{"formula": "SrLaSi₄", "sg": "I-4m2, #119", "case": "V_{Sr}[0], supercell size: 30 atoms, reference: pure elements", "xc": "DFT-PBEsol", "remark": "doubtful", "E_form [eV]": 3.07}
{"formula": "SrAl₄O₇", "sg": "C2/c, #15", "case": "Cu_{Al} (site 2 of 2), 1 out of 16", "xc": "BEEF-vdW", "remark": "doubtful: it includes the strain energy of another functional's geometry", "substitutional energy [eV]": 8.08}
{"formula": "Co₃Ni₃Si₄", "sg": "Pmm2, #25", "case": "V_{Ni}[0] (next to 2 Co, 3 Ni and 6 Si), supercell size: 30 atoms, reference: pure elements", "xc": "GAM", "remark": "doubtful: it includes the strain energy of another functional's geometry", "E_form [eV]": 2.52}
{"formula": "Mn₂FeNi₂", "sg": "C2/m, #12", "xc": "DFT (r2SCAN)", "largest on-site spin moment [μ_B]": 2.775}
{"formula": "(110)-oriented MgHf₄Zn₅ surface", "sg": "P4/mmm, #123", "case": "9.1 Å thin film", "xc": "DFT (r2SCAN)", "E_vac − E_F [eV]": 4.20}
{"formula": "lithium niobate-type MgTiO₃", "case": "Sb_{Ti}, 1 out of 8", "xc": "DFT-PBEsol", "remark": "doubtful", "total magnetization of the cell [μ_B]": 0.438, "largest on-site spin moment [μ_B]": 0.076}
{"formula": "PdAl₂", "sg": "Pnma, #62", "xc": "hybrid DFT (HSE06)", "DOS within ~0.4 eV of E_F [states/eV per atom]": 0.180}
{"formula": "Fe₂Pd₆Ag", "case": "(001)-oriented slab, ca. 8 Å thick, in the ordered crystal's own setting, outermost Fe sites occupied by Co", "xc": "hybrid DFT (HSE06)", "E_vac − E_F [eV]": 4.44}
{"formula": "ZrTi₃Nb₃", "case": "(001)-oriented slab, ca. 15 Å thick, in the ordered crystal's own setting, outermost Zr sites occupied by Ta", "xc": "HSE12s", "E_vac − E_F [eV]": 3.67}
{"formula": "TaNb5W2", "sg": "I4/mmm", "case": "(100) surface, 9.1 Å film", "xc": "DFT (r2SCAN)", "specific surface energy [J/m2]": 2.52}
{"formula": "orthorhombic LaYO3", "sg": "Pnma", "case": "(001) surface, 11.7 Å film", "xc": "r2SCAN+D3(BJ)-ATM", "CBM depth below vacuum [eV]": 1.52}
{"formula": "AgIn₅S₄Se₄", "sg": "P-42m, #111", "case": "N_{Se}, 1 out of 8", "xc": "vdW-DF2", "remark": "doubtful: it includes the strain energy of another functional's geometry", "substitutional energy [eV]": 2.92}